Computed values

| Crystal | Symmetry | System | Method | Result |
|---|---|---|---|---|
| cubic Zr3NbC4 | Pm-3m | - | PW91 | mean atomic volume 12 Å3/atom |
| tetragonal InGe | I-4m2 | at the lattice parameters of PbGe | DFT-PBEsol | calculated band gap 0.0 eV |